We ran PBEsol on a single W atom adsorbed at a close-packed step of Ir(100) (remark: the adatom is metastable, as it's lower once it enters or rearranges the surface) and found that its energy change on moving from the terrace to the foot of the step is -0.333 eV. We ran r2SCAN+rVV10 on a single Ni atom adsorbed at the B step edge (triangular microfacet) of Ag(111) and found that its energy change on moving from the terrace to the foot of the step is -0.666 eV. We ran r2SCAN+rVV10 on a single Zr atom adsorbed at the B step edge (triangular microfacet) of Pd(111) (remark: the adatom is metastable, as it's lower once it enters or rearranges the surface; the program warned about an electronic state; the slab's magnetism may be an artefact) and found that its energy change on moving from the terrace to the foot of the step is -1.322 eV. We ran RPBE on a single Sb adatom at a B step (with a triangular microfacet) of Au(111) and found that its energy change on moving from the terrace to the foot of the step is -0.319 eV.